Al₂InP₂Sb (#156) by PBEsol -> average volume per atom 24.8 A^3/atom
AgBr₂K (#164), (0001) in-plane biaxial strain of +0.75% by LDA -> energy relative to the unstrained structure 0.474 meV per atom, ⟨σ∥⟩ (tension positive) 0.376 GPa